| formula | space group | system | theory | remark | formation energy [eV] |
|---|---|---|---|---|---|
| ordered La7In0.5Al0.5 | P4/mmm | O_i^× defect, 32-atom host supercell, chemical potentials taken from the elemental phases | SevenNet-l3i5 (machine-learned potential) | - | -5.41 |
| In3GaP4 | I-42m | neutral Cu interstitial, 32-atom cell, from the pure elements | SevenNet-0 (machine-learned potential) | - | 0.87 |
| In5Te6 | C2/m | neutral Te vacancy (site 1 of 2), 33-atom cell, In-rich | r²SCAN+SOC | doubtful: it includes the strain energy of another functional's geometry | 1.00 |
| Mg4NiCu2 intermetallic | R-3m | Cu_i^× defect, 28-atom host supercell, chemical potentials taken from the elemental phases | PBEsol | - | -0.21 |